First-principles data

Formula  System  Theory  Remark  Ē_seg per solute atom from the most stable bulk Cu site, negative if bound [eV]
N-decorated asymmetric Σ75 (3 -4 0)/(2 -11 10) GB (52.2°) in fcc Cu  lowest arrangement found, 2.09 solute atoms per nm²  RPBE  not checked against measurements  -0.58